At the r2SCAN+U, at the ground state's structure level, Ba2La(CO3)3F (P21/m) shows an estimated depth of the Ce³⁺ 5d level below the conduction band edge of 0.60 eV.

At the r2SCAN level, Pd5Si (C2/m) (remark: −1.67 eV and −1.91 eV on other faces) shows a CO adsorption energy using the regularized-restored SCAN (r²SCAN) functional of -1.92 eV.

At the r2SCAN level, the (31-2) surface plane of Pd4AuB (C2/m) shows a surface energy per unit area of 1.41 J/m².

At the r2SCAN+rVV10 level, interstitial Se in wurtzite MgTe (P63mc) shows a binding energy for single-Se insertion of -0.82 eV, an excess volume of the cell with one added Se atom over the pristine cell of 20.3 Å3 and a change in total magnetic moment of the cell on adding one Se atom of 0.00 μ_B.

According to r2SCAN, the (105) surface plane of TmFe2B2 (I4/mmm) has an E_vac − EF of 3.15 eV.

At the r2SCAN+rVV10 level, the (110) surface plane of orthorhombic YInO3 shows a surface energy per unit area of 1.74 J/m².

At the r2SCAN level, the (011) surface plane of SrAl2S4 (Cccm) shows a surface energy per unit area of 0.27 J/m².

At the r2SCAN level, MgP2 (P43212) shows a ΔEf of -0.48 eV/atom.